{"formula": "(101) surface of α-cristobalite SiO2 with 4.9 Q³ silanols/nm²", "case": "band of the symmetric C-H stretch of CH2 bonded to C and N (mixed with the symmetric C-H stretch of CH3 bonded to C; one mode per cell) at the reacting site after the step O-H* + SiMe3(NEt2) → O-SiMe2(NEt2)* + CH4, 1.6 nm² supercell", "xc": "r²SCAN+rVV10", "remark": "not checked against measurements; the product may have lower forms", "I_IR per cell (E ⊥ surface) [km/mol]": 3.6}
{"formula": "InGaZnO4 (amorphous, surface OH: 6.9 nm⁻²)", "case": "band of the umbrella of CH3 bonded to Sn (2 modes per cell) at the reacting site after the step O-SnMe3* + H2O → O-SnMe2(OH)* + CH4 (earlier: SnMe4 binds at O-H and loses Me as CH4), 1.2 nm² supercell", "xc": "DFT (PBEsol)", "remark": "not checked against measurements; one small patch, and a learned potential made the glass; another conformer than in r2SCAN+rVV10; the product may have lower forms", "I_IR per cell (E ⊥ surface) [km/mol]": 1.5}
{"formula": "HfO2 (amorphous, surface OH: 6.7 nm⁻²)", "case": "band of the O-H stretch of OH bonded to two Hf (2 modes per cell) at the reacting site before the step O-H* + MoO2Cl2 → O-MoO2Cl* + HCl, 1.2 nm² supercell", "xc": "rev-vdW-DF2", "remark": "not checked against measurements; one small patch, and a learned potential made the glass", "I_IR per cell (E ⊥ surface) [km/mol]": 56}
{"formula": "bare Si(100), with buckled dimers (p(2×2))", "case": "band of the umbrella of CH3 bonded to N (mixed with the antisymmetric deformation of CH3 bonded to N; 6 modes per cell) at the reacting site after the step HfCp(NMe2)3 → Hf(C5H5)(NMe2)2* + NMe2*, 1.2 nm² cell", "xc": "r²SCAN+rVV10", "remark": "not checked against measurements; the product may have lower forms", "I_IR per cell (E ⊥ surface) [km/mol]": 4.4}
{"formula": "Ru(0001) with a (2×2) O adlayer at quarter-monolayer coverage in hcp hollows", "case": "band of the rock of CH3 bonded to C (mixed with the twist of CH2 bonded to C and Zn; the highest in wavenumber of 4 such; one mode per cell) at the reacting site after the step ZnEt2 → ZnEt* + Et*, 1.0 nm² supercell", "xc": "DFT (PBEsol)", "remark": "not checked against measurements; the product may have lower forms", "I_IR per cell (E ⊥ surface) [km/mol]": 0.0}
{"formula": "β-Si3N4(0001) with 6.0 NH2/nm² and 6.0 NH/nm²", "case": "band of the bend of NH bonded to two Si (mixed with the wag of CH2 bonded to C and Si; one mode per cell) at the reacting site after the step N-H* + Si(nPr)(OMe)3 → N-Si(nPr)(OMe)2* + MeOH, 1.5 nm² supercell", "xc": "DFT (PBEsol)", "remark": "not checked against measurements; the product may have lower forms", "I_IR per cell (E ⊥ surface) [km/mol]": 85}
{"formula": "clean Mo(110)", "case": "band of the torsion of CH3 bonded to three Mo (one mode per cell) at the reacting site after the step Pt(MeCp)Me3 → Pt(MeCp)Me2* + Me*, 1.1 nm² supercell", "xc": "r²SCAN+rVV10", "remark": "not checked against measurements; other bonds also changed, which the equation doesn't show; the product may have lower forms", "I_IR per cell (E ⊥ surface) [km/mol]": 0.0}
{"formula": "clean Cu(111)", "case": "band of the bend of CH bonded to two C and Cu (mixed with the bend of CH bonded to two C; the 2nd highest in wavenumber of 8 such; one mode per cell) at the reacting site after the step RuCp2 → Ru(C5H5)* + C5H5*, 0.9 nm² supercell", "xc": "DFT (PBEsol)", "remark": "not checked against measurements; the product may have lower forms", "I_IR per cell (E ⊥ surface) [km/mol]": 0.0}